Computed values

interstitial carbon near the 4H-SiC(11̄00)/SiO₂ interface, 1.1 Å into the amorphous SiO2 from interface 1, bonded to 1 C + 1 O at charge +2, bonded to 1 O + 2 Si at charge -2 by TASK (remark: one site in one model; shallow levels aren't counted; includes a wider rearrangement of the stack; its rebonding leaves an atom further out short of a bond; the defect moves or rebonds away from this site; its depth differs with its charge) → stable charge state at the VBM of 4H-SiC 1 e